Computed values

tetragonal Cs3F6Sb (space group #79)
functional: r²SCAN+rVV10
formation energy: -2.81 eV/atom

monoclinic CoOsSb4 (space group #12)
functional: r2SCAN
formation energy: -0.06 eV/atom

orthorhombic AuI2K5O2 (space group #55)
functional: r²SCAN+rVV10
formation energy: -1.42 eV/atom

trigonal I3KrMo (space group #162)
functional: r²SCAN+rVV10
formation energy: -0.29 eV/atom

cubic BiPa4Te3 (space group #229)
functional: PBEsol
formation energy: -0.53 eV/atom

Li2HgSc2Te5 (space group R3m)
functional: r²SCAN+rVV10
formation energy: -1.07 eV/atom

orthorhombic silver dichloride (AgCl2) (space group #58)
functional: r2SCAN
formation energy: -0.52 eV/atom

tetragonal GdGeSc (space group #139)
functional: PBE
formation energy: -0.75 eV/atom

monoclinic titanium trisulfide (TiS3) (space group #11)
functional: vdW-DF-cx
formation energy: -1.10 eV/atom

monoclinic Bi3La2U (space group #12)
functional: PBE
formation energy: -0.66 eV/atom

cubic Cs2IrO6Rb (space group #225)
functional: r2SCAN
formation energy: -1.12 eV/atom

BaRu4B4 (space group P42/n)
functional: PBE
formation energy: -0.24 eV/atom

orthorhombic HgLiO4V (space group #74)
functional: r2SCAN
formation energy: -1.90 eV/atom

Nb7Co6 (space group R-3m)
functional: PBE
formation energy: -0.20 eV/atom

monoclinic Cl6Mo2Te6W3 (space group #8)
functional: r²SCAN+rVV10
formation energy: -0.63 eV/atom

hexagonal Ga2Yb (space group #194)
functional: PBE
formation energy: -0.56 eV/atom

triclinic O6ReV (space group #1)
functional: r²SCAN+rVV10
formation energy: -2.00 eV/atom

tetragonal iron vanadate (FeVO4) (space group #82)
functional: r²SCAN+U
formation energy: -2.01 eV/atom
lab value: FeVO4 (P-1): formation enthalpy -277.72 kcal/mol (298 K)

tetragonal GaInK2Te4 (space group #82)
functional: r2SCAN
formation energy: -0.83 eV/atom

cubic Ag3KTe4Ti (space group #215)
functional: r2SCAN
formation energy: -0.56 eV/atom

rhombohedral cesium germanium iodide
functional: rev-vdW-DF2
formation energy: -0.86 eV/atom

Cs5GdTe4 (space group I-4)
functional: PBE
formation energy: -1.14 eV/atom

hexagonal Lu6MnTe2 (space group #189)
functional: r2SCAN
formation energy: -0.63 eV/atom

monoclinic Os3Ta2V3 (space group #5), spin-restricted
functional: r2SCAN
formation energy: -0.32 eV/atom

Li4ZrTiN4 (space group P2)
functional: HSE06
formation energy: -1.16 eV/atom

monoclinic BrIZr (space group #11)
functional: r²SCAN+rVV10
formation energy: -1.25 eV/atom

Li2NiMn2TiO8 (space group C2/m)
functional: r²SCAN+U
formation energy: -2.22 eV/atom

orthorhombic AuCaIn2 (space group #63)
functional: r2SCAN
formation energy: -0.64 eV/atom

orthorhombic LaLuSe3 (space group #63)
functional: HSE06
formation energy: -2.18 eV/atom

monoclinic RbSTl (space group #12)
functional: PBEsol
formation energy: -0.69 eV/atom

orthorhombic AlO5V2 (space group #43)
functional: r²SCAN+U
formation energy: -2.69 eV/atom

tetragonal Cr2La3N6 (space group #139)
functional: PBE
formation energy: -1.02 eV/atom